amorphous Al2O3 film on amorphous InGaZn4O7, Al atom (bonded to 5 O at 1.80 to 1.98 Å; 2.0 Å from the defect's centre; at the interface) at an O vacancy (charge +2; 0.1 Å into the amorphous Al2O3 from the interface) in a stack | HSE06 ΔSCF (remark: atoms' shifts narrowly missed their lab check; one small model of the interface; includes a wider rearrangement of the stack; the frozen core made Al's shifts 12% off in test molecules) | E_B − ⟨E_B⟩ for Al 2p (average taken inside the amorphous Al2O3 without the defect) 1.06 eV